First-principles data

non-crystalline HfO$_2$ with 6.7 surface OH groups per square nanometer, reaction O-[C3H9Si]* + InCp → O-In* + [C3H9Si]C5H5 (InCp = (cyclopentadienyl)indium) at a full inhibitor layer of (dimethylamino)trimethylsilane (bound by SiMe3(NMe2) + H* → SiC3H9* + C2H7N; 2.5 per nm²), simulation cell cross-section 1.19 nm² by r2SCAN+rVV10 (remark: not checked against measurements; a higher saddle may lie on the way; from a constrained structure, not a true saddle; one patch of a glass that a learned potential made) → transition-state energy (relative to the separated reactants) 2.05 eV, activation barrier (from the adsorbed state) 2.73 eV
pristine TiN(100), reaction C5H13O2Si* + H2O → C5H14O3Si + H* at a full inhibitor layer of trimethoxy(propyl)silane (bound by Si(nPr)(OMe)3 → SiC5H13O2* + CH3O*; 1.7 per nm²), cell footprint 1.78 nm², gas pressure set to 10 Pa by transition-state theory on r2SCAN+rVV10 (remark: this method missed its lab check on layers' densities and losses; its electronic state is in doubt; other bonds change too) → log10 of the net rate per site in s⁻¹, ignoring competing reactions (150 °C) -10.6, log10 of the net rate per site in s⁻¹, ignoring competing reactions (250 °C) -8.4, log10 of the net rate per site in s⁻¹, ignoring competing reactions (350 °C) -6.9, log10 of the net rate per site in s⁻¹, ignoring competing reactions (450 °C) -5.8
non-crystalline SiO$_2$ with 4.1 surface OH groups per square nanometer, reaction [C6H6O3P]* + Ru(tmm)(CO)3 → [C6H6O3P]Ru(tmm)(CO)2* + CO (Ru(tmm)(CO)3 = tricarbonyl(trimethylenemethane)ruthenium) at a full inhibitor layer of phenylphosphonic acid (bound by PhPO3H2 + OH* → PC6H6O3* + H2O; 3.4 per nm²), less one molecule per cell,, cell footprint 1.45 nm², gas pressure set to 10 Pa by transition-state theory on rev-vdW-DF2//r2SCAN+rVV10 (remark: not checked against measurements; an unconfirmed saddle; one patch of a glass that a learned potential made; the slab has a lower form; with estimated vibrations) → log10 of the net rate per site in s⁻¹, ignoring competing reactions (150 °C) -13.4, log10 of the net rate per site in s⁻¹, ignoring competing reactions (250 °C) -10.9, log10 of the net rate per site in s⁻¹, ignoring competing reactions (350 °C) -9.2
clean W(110), reaction MoO2(acac)2 → C10H13MoO6* + H* (by C-H scission; MoO2(acac)2 = bis(acetylacetonato)dioxomolybdenum) at a full inhibitor layer of (dimethylamino)trimethylsilane (bound by SiMe3(NMe2) → SiC5H14N* + ½ H2; 2.0 per nm²), less one molecule per cell,, simulation cell cross-section 1.48 nm² by optB88-vdW//r2SCAN+rVV10 (remark: not checked against measurements) → transition-state energy (relative to the separated reactants) -4.39 eV, activation barrier (from the adsorbed state) 0.31 eV, shift of the transition-state energy by the inhibitor (inhibited less uninhibited surface, each at its best site) 0.79 eV, reaction energy (from the separated reactants to the adsorbed products) -5.20 eV
GaN(0001) with 75% of the surface Ga atoms bearing OH and 25% bearing H$_2$O, RuO4 adsorbed, simulation cell cross-section 1.05 nm² by r2SCAN+rVV10 (remark: the polar slab has an unscreened field; the slab has a lower form) → change in the cell's dipole moment on adsorption (positive if its positive end points outward) -0.07 e Å, zero-point correction to the adsorption energy 0.02 eV, harmonic entropy of adsorption (250 °C, 1 bar) -142 J/(mol K)
(0001)-oriented wurtzite ZnO with a hydroxyl-terminated surface carrying 5.6 bridged OH groups/nm², tetrakis(dimethylamido)hafnium adsorbed on a full inhibitor layer of butanethiol (bound by BuSH + OH* → C4H9S* + H2O; 5.5 per nm²), less one molecule per cell,, simulation cell cross-section 1.44 nm² by r2SCAN+rVV10 (remark: not checked against measurements; the polar slab has an unscreened field) → molecular adsorption energy (negative if bound) -0.63 eV
clean Rh(111), reaction Hf(NMe2)4 → Hf(NMe2)3* + NMe2* (Hf(NMe2)4 = tetrakis(dimethylamido)hafnium) at a full inhibitor layer of aniline (bound by aniline → C6H6N* + ½ H2; 3.0 per nm²), cell footprint 0.99 nm², gas pressure set to 10 Pa by transition-state theory on rev-vdW-DF2//r2SCAN+rVV10 (remark: not checked against measurements; an unconfirmed saddle; its electronic state is in doubt; r2SCAN+rVV10's magnetism here may be an artefact; the inhibitors move aside, over an unknown barrier; with estimated vibrations) → log10 of the rate constant of the reaction from the adsorbed state in s⁻¹ (250 °C) -6.4
clean Ru(0001), reaction Ru(tmm)(CO)3 → C7H5O3Ru* + H* (by C-H scission; Ru(tmm)(CO)3 = tricarbonyl(trimethylenemethane)ruthenium) at a full inhibitor layer of benzenethiol (bound by PhSH → C6H5S* + ½ H2; 1.9 per nm²), cell footprint 1.57 nm², gas pressure set to 10 Pa by transition-state theory on rev-vdW-DF2//r2SCAN+rVV10 (remark: not checked against measurements; the inhibitors move aside, over an unknown barrier; the top may be a constrained point on the way into the layer; with estimated vibrations) → Arrhenius activation energy of the reaction from the adsorbed state (250 °C) 1.06 eV, log10 of the rate constant of the reaction from the adsorbed state in s⁻¹ (250 °C) 2.2, log10 of the reverse rate constant in s⁻¹ (250 °C) 4.5, log10 of the reaction probability per collision (250 °C) -11.5
Cu2O(100) with 5.6 bridging OH per nm² (a model of copper's native oxide), carrying the product of O-H* + MoO2(acac)2 → O-MoO2(acac)* + Hacac, reaction MoO2(acac)* + H2 → MoHO(OH)(acac)*, cell footprint 1.43 nm², gas pressure set to 10 Pa by transition-state theory on HSE06-D3(BJ)//r2SCAN+rVV10 (remark: not checked against measurements; the precursor's own reaction is doubtful; the product can fall back, so it assumes a further step that takes 1 s; with estimated vibrations) → log10 of the net rate per site in s⁻¹, ignoring competing reactions (150 °C) -15.2, log10 of the net rate per site in s⁻¹, ignoring competing reactions (250 °C) -14.4, log10 of the net rate per site in s⁻¹, ignoring competing reactions (350 °C) -13.9, log10 of the net rate per site in s⁻¹, ignoring competing reactions (450 °C) -13.6
bare Mo(110), reaction MoCl5 → MoCl4* + Cl* at a full inhibitor layer of hexanethiol (bound by HexSH → C6H13S* + ½ H2; 5.9 per nm²), 1.54 nm² cell, gas at 10 Pa by transition-state theory on rev-vdW-DF2//r2SCAN+rVV10 (remark: not checked against measurements; each molecule is taken to wait as the bound ion; from a constrained structure, not a true saddle; its electronic state is in doubt; the adsorbed precursor is ionized, so this holds only at about one per cell; the inhibitors move aside, over an unknown barrier; the product can fall back, so it assumes a further step that takes 1 s; the top may be a constrained point on the way into the layer; with estimated vibrations) → log10 of the net rate per site in s⁻¹, ignoring competing reactions (250 °C) -17.9, log10 of the net rate per site in s⁻¹, ignoring competing reactions (400 °C) -14.1, log10 of the net rate per site in s⁻¹, ignoring competing reactions (550 °C) -11.7
w-CoO(0001) with a bridging OH density of 5.7 × 10¹⁴ cm⁻² (Co native oxide model), reaction Ru(EtCp)2 → C14H17Ru* + H* (by C-H scission, and then H2O leaves to the gas; Ru(EtCp)2 = bis(ethylcyclopentadienyl)ruthenium) at a full inhibitor layer of (dimethylamino)trimethylsilane (bound by SiMe3(NMe2) + H* → SiC3H9* + C2H7N; 2.8 per nm²), simulation cell cross-section 1.40 nm² by rev-vdW-DF2//r2SCAN+rVV10 (remark: not checked against measurements; this method nearly closes the oxide's gap) → reaction energy (from the separated reactants to the adsorbed products) 1.33 eV, reaction energy (from the separated reactants to the separated products) 2.10 eV
W native oxide, modeled as a-WO$_3$ with 4.1 OH/nm², reaction O-[C5H13O2Si]* + MoO2Cl2 → O-MoOCl2(O[C5H13O2Si])* at a full inhibitor layer of trimethoxy(propyl)silane (bound by Si(nPr)(OMe)3 + H* → SiC5H13O2* + CH4O; 2.0 per nm²), less one molecule per cell,, simulation cell cross-section 1.46 nm² by ωB97M-V//r2SCAN+rVV10 (remark: not checked against measurements; from a constrained structure, not a true saddle; one patch of a glass that a learned potential made) → transition-state energy (relative to the separated reactants) 1.23 eV, activation barrier (from the adsorbed state) 1.88 eV
pristine TiC(100), reaction HfCp(NMe2)3 → Hf(NMe2)3* + C5H5* (HfCp(NMe2)3 = (cyclopentadienyl)tris(dimethylamido)hafnium), cell footprint 1.21 nm², gas pressure set to 10 Pa by transition-state theory on optB88-vdW//r2SCAN+rVV10 (remark: r2SCAN+rVV10 missed its lab check on sticking probabilities; a higher saddle may lie on the way; a structure isn't fully relaxed; the product can fall back, so it assumes a further step that takes 1 s; the saddle covers only part of the step; with estimated vibrations) → log10 of the net rate per site in s⁻¹, ignoring competing reactions (150 °C) -8.8, log10 of the net rate per site in s⁻¹, ignoring competing reactions (250 °C) -11.0, log10 of the net rate per site in s⁻¹, ignoring competing reactions (350 °C) -12.4, log10 of the net rate per site in s⁻¹, ignoring competing reactions (450 °C) -13.4
pristine NiAl(110), reaction Hf(OtBu)4 → C16H35HfO4* + H* (by C-H scission; Hf(OtBu)4 = tetrakis(tert-butoxo)hafnium), simulation cell cross-section 0.92 nm² by rev-vdW-DF2//r2SCAN+rVV10 (remark: not checked against measurements) → reaction energy (from the separated reactants to the adsorbed products) -0.87 eV
hydroxylated hexagonal La2O3(0001), with 10.0 OH per nm², HfCl4 adsorbed on a full inhibitor layer of butanethiol (bound by BuSH + OH* → C4H9S* + H2O; 5.8 per nm²), 1.20 nm² cell, gas at 10 Pa by transition-state theory on HSE06-D3(BJ)//r2SCAN+rVV10 (remark: not checked against measurements; the slab has a lower form; the surface has many forms, and lower ones may exist; with estimated vibrations) → log10 of the equilibrium fractional coverage by the intact molecule, ignoring reactions (250 °C) -9.4
hydroxylated ZrO$_2$(-111) in the monoclinic phase, with 4.5 bridging OH/nm², reaction Zr(NMe2)4 → Zr(NMe2)3* + NMe2* (Zr(NMe2)4 = tetrakis(dimethylamido)zirconium) at a full inhibitor layer of aniline (bound by aniline + OH* → C6H6N* + H2O; 2.3 per nm²), less one molecule per cell,, simulation cell cross-section 1.33 nm² by HSE06-D3(BJ)//r2SCAN+rVV10 (remark: not checked against measurements) → transition-state energy (relative to the separated reactants) -1.80 eV, activation barrier (from the adsorbed state) 0.52 eV, shift of the transition-state energy by the inhibitor (inhibited less uninhibited surface, each at its best site) 0.15 eV
clean Co(0001), reaction Ru(cymene)(chd) → Ru(cymene)* + chd* (Ru(cymene)(chd) = (1,3-cyclohexadiene)(p-cymene)ruthenium), simulation cell cross-section 1.47 nm² by rev-vdW-DF2//r2SCAN+rVV10 (remark: not checked against measurements) → reaction energy (from the separated reactants to the adsorbed products, with the surface annealed) -2.67 eV
disordered RuO$_2$ layer on Ru(0001), with 3.8 OH per nm² (a model of ruthenium's native oxide), reaction O-H* + Hf(NMe2)4 → O-Hf(NMe2)3* + HNMe2 (Hf(NMe2)4 = tetrakis(dimethylamido)hafnium) at a full inhibitor layer of acetylacetone (enol) (bound by Hacac + OH* → C5H7O2* + H2O; 2.5 per nm²), less one molecule per cell,, simulation cell cross-section 1.57 nm² by rev-vdW-DF2//r2SCAN+rVV10 (remark: not checked against measurements; its electronic state is in doubt; one patch of a glass that a learned potential made; other bonds change too) → reaction energy (from the separated reactants to the adsorbed products) -2.27 eV, reaction energy (from the separated reactants to the separated products) -2.83 eV
a-TiO$_2$/O-Ru(EtCp)* with 4.1 OH nm⁻², formed via O-H* + Ru(EtCp)(NC4H4) → O-Ru(EtCp)* + pyrrole, reaction Ru(EtCp)* + H2 → RuH(EtCp)* + H* (with that H on an atom that held the fragment), cell footprint 1.46 nm², gas pressure set to 10 Pa by transition-state theory on r2SCAN+rVV10 (remark: not checked against measurements; one patch of a glass that a learned potential made; the path runs on past a lower product; the product can fall back, so it assumes a further step that takes 1 s; with estimated vibrations) → log10 of the net rate per site in s⁻¹, ignoring competing reactions (150 °C) -20.2, log10 of the net rate per site in s⁻¹, ignoring competing reactions (250 °C) -18.3, log10 of the net rate per site in s⁻¹, ignoring competing reactions (350 °C) -17.0, log10 of the net rate per site in s⁻¹, ignoring competing reactions (450 °C) -16.0
bare CoSi2(111), ending in a Si-Co-Si trilayer, tetrakis(dimethylamido)hafnium adsorbed on a full inhibitor layer of butanethiol (bound by BuSH → C4H9S* + H*; 3.6 per nm²), 1.10 nm² cell by transition-state theory on rev-vdW-DF2//r2SCAN+rVV10 (remark: not checked against measurements; with estimated vibrations) → log10 of the rate constant of molecular desorption in s⁻¹ (150 °C) 11.7
clean Cu(111), reaction Ru(tmm)(CO)3 → Ru(CO)3* + tmm* (Ru(tmm)(CO)3 = tricarbonyl(trimethylenemethane)ruthenium) at a full inhibitor layer of butanoic acid (bound by nPrCOOH → C4H7O2* + ½ H2; 6.1 per nm²), less one molecule per cell,, simulation cell cross-section 1.48 nm² by rev-vdW-DF2//r2SCAN+rVV10 (remark: not checked against measurements; an unconfirmed saddle; the inhibitors move aside, over an unknown barrier) → transition-state energy (relative to the separated reactants) 2.19 eV, activation barrier (from the adsorbed state) 2.51 eV, shift of the transition-state energy by the inhibitor (inhibited less uninhibited surface, each at its best site) 2.19 eV
β-Si3N4(0001) with 6.0 OH and 6.0 NH per nm², carrying the product of O-H* + MoCp2H2 → O-MoH(C5H5)2* + H2, H2 adsorbed, simulation cell cross-section 1.50 nm² by r2SCAN+rVV10 (remark: the slab has a lower form) → shortest distance from the molecule's H to the surface's H 2.43 Å, net Bader charge of the adsorbed molecule 0.00 e
clean NiSi(010) facet (space group No. 62 in the Pnma setting, shortest lattice vector b), reaction [C4H9S]* + MoO2Cl2 → Cl* + [C4H9S]MoO2Cl at a full inhibitor layer of butanethiol (bound by BuSH → C4H9S* + H*; 4.4 per nm²), less one molecule per cell,, simulation cell cross-section 1.13 nm² by rev-vdW-DF2//r2SCAN+rVV10 (remark: not checked against measurements; other bonds change too; the reference layer relaxed to a lower form; the slab has a lower form) → reaction energy (from the separated reactants to the adsorbed products) -0.42 eV, reaction energy (from the separated reactants to the separated products) 0.29 eV
Si(100)-(2×1), with one H on each dimer atom, reaction Si-H* + MoO2Cl2 → Si-MoO2Cl* + HCl (with one of its O inserted into a bond of the surface), 1.18 nm² cell, gas at 10 Pa by transition-state theory on optB88-vdW//r2SCAN+rVV10 (remark: r2SCAN+rVV10 missed its lab check on sticking probabilities; a lower, reacted state exists; a spin crossing wasn't calculated; a structure isn't fully relaxed; other bonds change too; the saddle may be that of another motion; with estimated vibrations) → log10 of the net rate per site in s⁻¹, ignoring competing reactions (150 °C) -7.4, log10 of the net rate per site in s⁻¹, ignoring competing reactions (250 °C) -5.9, log10 of the net rate per site in s⁻¹, ignoring competing reactions (350 °C) -4.9, log10 of the net rate per site in s⁻¹, ignoring competing reactions (450 °C) -4.2
hydroxylated rutile-type SnO$_2$(110) with 4.7 μ1-OH and 4.7 μ2-OH per nm², MoCl5 adsorbed on a full inhibitor layer of (dimethylamino)trimethylsilane (bound by SiMe3(NMe2) + H* → SiC3H9* + C2H7N; 2.3 per nm²), simulation cell cross-section 1.29 nm² by HSE06-D3(BJ)//r2SCAN+rVV10 (remark: not checked against measurements; sensitive to the slab's thickness) → molecular adsorption energy (negative if bound) -0.52 eV
amorphous MoO$_3$ with an OH density of 4.1 nm⁻², as a model of native Mo oxide, reaction O-[C3H9Si]* + MoCl5 → O-MoCl4* + [C3H9Si]Cl at a full inhibitor layer of (dimethylamino)trimethylsilane (bound by SiMe3(NMe2) + H* → SiC3H9* + C2H7N; 2.7 per nm²), less one molecule per cell,, cell footprint 1.46 nm², gas pressure set to 10 Pa by transition-state theory on rev-vdW-DF2//r2SCAN+rVV10 (remark: not checked against measurements; may be too low, as electrons probably enter the slab's coarsely sampled conduction band; one patch of a glass that a learned potential made; with estimated vibrations) → log10 of the rate constant of the reaction from the adsorbed state in s⁻¹ (400 °C) -7.7
non-crystalline Al$_2$O$_3$ with 7.2 surface OH groups per square nanometer, reaction [C6H5FN]* + MoCl5 → Cl* + [C6H5FN]MoCl4 at a full inhibitor layer of FC6H4NH2 (bound by FC6H4NH2 + OH* → C6H5NF* + H2O; 3.6 per nm²), less one molecule per cell,, cell footprint 1.11 nm², gas pressure set to 10 Pa by transition-state theory on HSE06-D3(BJ)//r2SCAN+rVV10 (remark: not checked against measurements; from a constrained structure, not a true saddle; one patch of a glass that a learned potential made; the products lie above the transition state; the separated products may be too high; the slab has a lower form; with estimated vibrations) → log10 of the net rate per site in s⁻¹, ignoring competing reactions (250 °C) 3.0, log10 of the net rate per site in s⁻¹, ignoring competing reactions (400 °C) 2.7, log10 of the net rate per site in s⁻¹, ignoring competing reactions (550 °C) 1.9